Simulation summary

Within r²SCAN, the (11-20) surface plane of Sc4RhAu2Ag (space group R-3m) (4.7 Å thick film) is found to have a γ_surf of 1.19 J/m^2. The (001) surface plane of SrPo (space group Fm-3m) (10.1 Å thick film) was studied in DFT-LDA (remark: doubtful: it includes the strain energy of another functional's geometry), where its γ_surf equals 0.40 J/m^2. The (11-20) surface plane of RbWCl6 (space group R-3m) (4.7 Å thick film) was studied in HSE (remark: doubtful: it includes the strain energy of another functional's geometry), where its γ_surf equals 0.02 J/m^2. The (11-20) surface of LaNi2In (space group R-3m) (11.1 Å film) was studied in GGA-PBEsol, where its γ_surf equals 1.29 J/m^2. Within r2SCAN+SOC, the (100) surface plane of PdPtGe (space group I-4m2) (7.9 Å thick film) (remark: doubtful: it includes the strain energy of another functional's geometry) is found to have a γ_surf of 1.33 J/m^2. Within DFT-LDA, the (110) surface of FePd2Cu (space group P4/mmm) (7.7 Å film) (remark: doubtful: it includes the strain energy of another functional's geometry) is found to have a γ_surf of 2.14 J/m^2. Within HSEsol, the (11-20) surface of AuIn2Sn2Sb (space group R-3m) (10.8 Å film) (remark: doubtful: it includes the strain energy of another functional's geometry) is found to have a γ_surf of 0.41 J/m^2. The (100) surface plane of Ti4CoCu3 (space group I4mm) (8.6 Å thick film) was studied in HSE (remark: doubtful: it includes the strain energy of another functional's geometry), where its γ_surf equals 1.85 J/m^2. Within HSE, the (010) surface plane of KTl2Br3 (space group Immm) (16.4 Å thick film) is found to have a γ_surf of 0.08 J/m^2. The (010) surface of YHOS (space group P21/m) (7.7 Å film) was studied in DFT-LDA (remark: doubtful: it includes the strain energy of another functional's geometry), where its γ_surf equals 0.95 J/m^2. The (001) surface of Zr5Te4 (space group I4/m) (3.8 Å film) was studied in r2SCAN+SOC (remark: doubtful: it includes the strain energy of another functional's geometry), where its γ_surf equals 1.08 J/m^2. Within Tersoff (force field), the (110) surface of BeO (space group F-43m) (13.4 Å film) is found to have a γ_surf of 0.88 J/m^2.